First-principles data

| crystal | space group | case | method | remark | result |
|---|---|---|---|---|---|
| K4Na2Li2TeSe3 | Fmm2 | - | r2SCAN | doubtful | hole mass (harmonic mean over directions) 0.907 m_e |
| InAl2P2As | Cm | - | r2SCAN | - | hole mass (harmonic mean over directions) 0.305 m_e |
| BAl4As4Sb | No. 44 | - | r2SCAN | doubtful | hole mass (harmonic mean over directions) 0.369 m_e |
| AlGaB2N4 | No. 6 | - | r2SCAN-L | - | hole mass (harmonic mean over directions) 0.766 m_e |
| AlZn2KO4 | No. 121 | - | EV93 | doubtful | hole mass (harmonic mean over directions) 2.805 m_e |
| BiBa6Sb2Br3 | No. 12 | - | r2SCAN+SOC | - | hole mass (harmonic mean over directions) 0.608 m_e |
| Al2CdZn2Se6 | No. 1 | - | v2-sregTM | - | hole mass (harmonic mean over directions) 1.052 m_e |
| Ra2SO | No. 44 | - | HISS | - | hole mass (harmonic mean over directions) 0.963 m_e; energy of mixing from RaO and RaS in the P63/mmc structure 102.0 meV/atom |
| CaNa2Cl4 | No. 12 | - | PBEsol | doubtful | hole mass (harmonic mean over directions) 3.580 m_e |
| magnesium iron hydride | No. 225 | at 20 GPa | LDA | doubtful | hole mass (harmonic mean over directions) 7.263 m_e |
| BiSrNa2F | No. 123 | - | AK13 | - | hole mass (harmonic mean over directions) 0.340 m_e |
| MgZnCdSeTe2 | C2 | - | r2SCAN+D3(BJ) | - | hole mass (harmonic mean over directions) 0.316 m_e |
| MgGeO2 | P63mc | - | MVS | - | hole mass (harmonic mean over directions) 1.074 m_e |
| SrLi2Te2 | No. 164 | - | PBEsol | - | hole mass (harmonic mean over directions) 0.403 m_e; shear modulus (Hill average) 19.25 GPa; Young's modulus (Hill average) 47.91 GPa; elastic constant C11 55.66 GPa; elastic constant C12 16.95 GPa |
| CdNa2Te2 | No. 156 | - | BLYP | - | hole mass (harmonic mean over directions) 0.284 m_e |
| NbInTlCsTe4 | No. 23 | - | LAK | doubtful | hole mass (harmonic mean over directions) 0.569 m_e |